First-principles data

CH$_3$CHCH$_2$ on Pt(111); detailed balance with unit sticking on rev-vdW-DF2 (remark: this method missed its lab check on binding energies); log10 of the desorption rate constant in s⁻¹ at 200 °C: 2.4; log10 of the desorption rate constant in s⁻¹ at 300 °C: 5.1; log10 of the desorption rate constant in s⁻¹ at 400 °C: 6.9
Al(Me-amd)Cl2 adsorbed on Al-terminated RuAl(100), Me-amd: N,N'-dimethylacetamidinate; detailed balance with unit sticking on r²SCAN+rVV10//rev-vdW-DF2 (remark: the same calculation in rev-vdW-DF2 missed its lab check on binding energies); log10 of the desorption rate constant in s⁻¹ at 300 °C: -1.0; log10 of the desorption rate constant in s⁻¹ at 400 °C: 2.1
Rh(EtCp)(chd) adsorbed on Rh(100), chd: 1,3-cyclohexadiene; detailed balance with unit sticking on optB88-vdW//rev-vdW-DF2 (remark: the same calculation in rev-vdW-DF2 missed its lab check on binding energies); log10 of the desorption rate constant in s⁻¹ at 200 °C: -2.4; log10 of the desorption rate constant in s⁻¹ at 300 °C: 1.0; log10 of the desorption rate constant in s⁻¹ at 400 °C: 3.4
CH3NH2 adsorbed on Al/Cu-terminated θ-CuAl2(101); detailed balance with unit sticking on rev-vdW-DF2 (remark: this method missed its lab check on binding energies); log10 of the desorption rate constant in s⁻¹ at 200 °C: 5.9; log10 of the desorption rate constant in s⁻¹ at 300 °C: 7.7; log10 of the desorption rate constant in s⁻¹ at 400 °C: 8.9
SiCl$_3$OCH(CH$_2$N(CH$_3$)$_2$)(CH$_3$) adsorbed on NiSi(010) with mixed Ni/Si termination (lattice axes ordered b < a < c); detailed balance with unit sticking on rev-vdW-DF2 (remark: this method missed its lab check on binding energies; the surface itself rearranges); log10 of the desorption rate constant in s⁻¹ at 200 °C: 4.5; log10 of the desorption rate constant in s⁻¹ at 300 °C: 7.0; log10 of the desorption rate constant in s⁻¹ at 400 °C: 8.7
Ni(iPr-dad)2 adsorbed on Al-terminated NiAl(100), iPr-dad: 1,4-diisopropyl-1,4-diazabutadiene; detailed balance with unit sticking on rev-vdW-DF2 (remark: this method missed its lab check on binding energies); log10 of the desorption rate constant in s⁻¹ at 200 °C: -7.8; log10 of the desorption rate constant in s⁻¹ at 300 °C: -2.8; log10 of the desorption rate constant in s⁻¹ at 400 °C: 0.6
SiBr$_2$I$_2$ surface species on tetragonal MoSi$_2$(110) with Mo and Si in the outermost layer; detailed balance with unit sticking on rev-vdW-DF2 (remark: this method missed its lab check on binding energies); log10 of the desorption rate constant in s⁻¹ at 200 °C: -13.6; log10 of the desorption rate constant in s⁻¹ at 300 °C: -8.3; log10 of the desorption rate constant in s⁻¹ at 400 °C: -4.5